Simulation summary

HSE gives tetragonal barium strontium titanium oxide BaSr3Ti4O12 in I4mm, No. 107 a κ_lat (a axis, 300 K, HSE06 BTE) of 4.68 W m-1 K-1, a HSE06 phonon thermal conductivity in the b direction at room temperature from Boltzmann transport theory of 4.68 W m-1 K-1, a lattice thermal conductivity along the c axis at room temperature (BTE, HSE06) of 2.94 W m-1 K-1, a cutoff MFP giving half of the total lattice thermal conductivity at room temperature by the BTE with the HSE06 hybrid functional of 1.9 nm, a direction-averaged LTC in the isotopically pure limit at room temperature (phonon BTE at the HSE06 level) of 4.11 W m-1 K-1 and a four-phonon scattering fraction for heat-carrying phonons at room temperature (BTE, HSE06) of 19.7 %.
HSE predicts that orthorhombic cesium copper zirconium sulfide CsCuZrS3 in Cmcm, No. 63 has a κ_lat (a axis, 300 K, HSE06 BTE) of 3.47 W m-1 K-1, a HSE06 phonon thermal conductivity in the b direction at room temperature from Boltzmann transport theory of 0.78 W m-1 K-1, a lattice thermal conductivity along the c axis at room temperature (BTE, HSE06) of 2.59 W m-1 K-1, a cutoff MFP giving half of the total lattice thermal conductivity at room temperature by the BTE with the HSE06 hybrid functional of 8.4 nm, a direction-averaged LTC in the isotopically pure limit at room temperature (phonon BTE at the HSE06 level) of 2.30 W m-1 K-1 and a four-phonon scattering fraction for heat-carrying phonons at room temperature (BTE, HSE06) of 15.4 %.